Computed values

Calculations on Ba1 S4 Ti1 (#15) with HSE06 yield a lattice parameter along the a axis of 7.026 Å, a unit-cell parameter b of 16.83 Å, a c of 5.682 Å, a theoretical density of 3.112 g/cc, a mean nearest-neighbour distance of 2.319 Å and a lattice angle β of the conventional cell of 95.43 °.